Computed values

Compound	Symmetry	Functional	V/N [Å^3/atom]
Cs$_{4}$AuSbCl$_{10}$	No. 139	r2SCAN+rVV10	34.8
Mn$_{5}$Ta$_{2}$O$_{12}$	No. 148	DFT-r2SCAN	10.9
Al$_{2}$SnTe$_{4}$	No. 15	r2SCAN+rVV10	32.0
LaCo$_{6}$	No. 12	DFT-PBE	15.5